Calculated properties

crystal; space group; case; functional; remark; result; observed
Ga2PSb; P1; Cd substituting for Ga (site 4 of 6), 1 in 12; PET-OMat-S+D3(BJ) (machine-learned potential); -; substitution energy 0.86 eV; -
kyanite (Al2SiO5); -; substitutional mercury on the aluminum site (site 2 of 4), site fraction 1/8; DFT (PBEsol); -; "calculated widest gap near the Fermi level 3.360 eV; calculated gap between filled and empty levels 0.150 eV"; undoped Al2SiO5 (kyanite, P-1): band gap = 9.4 eV (300 K, normal-incidence specular reflectance)
Fe2Co5NiPd4; Cm; -; DFT (r2SCAN); -; net magnetic moment 1.47 μB per atom; -
ZrPtSe4; C2/m; sheet, 1 layer; rev-vdW-DF2; doubtful: it includes the strain energy of another functional's geometry; formation energy -0.76 eV per atom; -
Y4Ga2O; I4/mmm; neutral yttrium antisite on the gallium site, 35-site supercell; SG4; -; density of states within about 0.4 eV of the Fermi level 0.677 states/eV per atom; -
CaCoS2O8; C2/m; neutral hydrogen at an interstitial site, 36-site supercell; DFT (r2SCAN); -; "net spin moment of the cell 8 μB; largest spin moment on one atom 2.453 μB"; -
tetragonal SiS2; I-42d; Au substituting for Si, 1 in 8; hybrid DFT (HSE06); -; "calculated widest gap near the Fermi level 2.435 eV; calculated gap between filled and empty levels 0.000 eV; net spin moment of the cell 1 μB; largest spin moment on one atom 0.118 μB"; -
LiMn3S4F2; P-3m1; substitutional germanium on the manganese site (next to 3 F and 3 S), site fraction 1/9; hybrid DFT (HSE06); doubtful: it includes the strain energy of another functional's geometry; substitution energy 2.00 eV; -